Calculated properties

When LaGa2Al in C2/m, #12 is calculated with r2SCAN, the La-5d N(EF) per eV per La atom is 0.29, the La-4f N(EF) per eV per La atom is 0.047, the Ga-4s N(EF) per eV per Ga atom is 0.009, the Ga-4p N(EF) per eV per Ga atom is 0.087 and the Al-3p N(EF) per eV per Al atom is 0.070. We ran r2SCAN on Ag4Au2Ga in P-1, #2 and found that its mean Bader atomic volume of silver is 16.6 Å3, its mean Bader atomic volume of gold is 19.4 Å3 and its mean Bader atomic volume of gallium is 15.0 Å3. When CaPtAs in I41md, #109 is calculated with r2SCAN, the average volume per atom is 21 Å³/atom. We ran r²SCAN+rVV10 on Sn2SiSe4 in Cm, #8 and found that its E_f is -0.4 eV per atom. We ran r2SCAN on Sr6RhAu3 in P21/c and found that its plasma frequency is 1.56 eV, its Fermi velocity vF (rms) is 2.62 ×10⁵ m/s, its ρλ is 56.8 ×10⁻¹⁶ Ω m², its ωp,min is 1.33 eV, its maximum plasma energy ħω_p is 1.83 eV and its product of bulk resistivity and mean free path (ρ0λ) along the optimal axis is 44.0 ×10⁻¹⁶ Ω m². We ran r2SCAN on Pd2Pt3Cu in P-3m1, #164 and found that its Pd spin moment magnitude (with SOC) is 0.00 μB, its Pt spin moment magnitude (with SOC) is 0.00 μB and its spin contribution to the total magnetic moment with SOC is 0.00 μB per formula unit. We ran r²SCAN+rVV10 on Sr4NTe2 in I4/mmm, #139 and found that its hyperbolic bandwidth is 0.09 eV and its mean imaginary part of the interband dielectric function from 800 to 2500 nm is 6.6. When FeAm2SbO7 in Imma, #74 is calculated with r²SCAN+U, the minimum Sb–O interatomic distance is 1.98 angstrom, the minimum Fe–O interatomic distance is 2.03 angstrom and the minimum Am–O interatomic distance is 2.23 angstrom.